First-principles data

At the r2SCAN level, BiSnSbO6 in P-31c shows a mean electron effective mass of 0.47 m_e.
According to r2SCAN, LiRhAl2 in Fm-3m has a permittivity at 633 nm (ε1) of -6.7 and a permittivity at 633 nm (ε2) of 3.2.